Computed values

[r2SCAN meta-GGA] IGZO (InGaZnO4) [P2/m], O self-interstitial (O_i), net charge -2, row-wise ordering of Ga and Zn atoms: Bader charge of Zn (one atom 2.5 Å from the defect's centre) = 1.35 e, Bader charge of O (mean over 2 atoms 2.5 Å from the defect's centre) = -1.31 e, Bader charge of O (mean over 2 atoms 2.6 Å from the defect's centre) = -1.31 e, Bader charge of Ga (one atom 2.6 Å from the defect's centre) = 1.94 e, Bader charge of O (one atom 3.3 Å from the defect's centre) = -1.31 e, Bader charge of O (mean over 2 atoms 3.5 Å from the defect's centre) = -1.31 e
[r2SCAN meta-GGA] zinc oxide (ZnO), vacancy–N defect pair (V_O–N_O), charge -1, atom: Zn with 1 N at 1.91 Å and 2 O at 2.02 Å, 1.8 Å from the defect: Bader charge of Zn (ground state) = 0.96 e, change in the Bader charge of Zn (from the perfect crystal) = -0.31 e